Simulation summary

Formula & Case & Method & Remark & Φ_(surface+adsorbate) [eV] \\
\hline
Ru(0001), with a quarter layer of O in hcp hollows (2×2) & reacted XeF2 (split into Xe (on Ru) and 2 × F (on Ru)), coverage 0.99 per nm² & r2SCAN on r2SCAN+rVV10 geometries & other products may be lower & 5.43 \\
0.5 ML O(3-fold hollow)/Mo(110)-(2×1) & intact adsorbed CO, adsorption density 0.89 nm⁻² & r2SCAN on r2SCAN+rVV10 geometries & - & 5.35 \\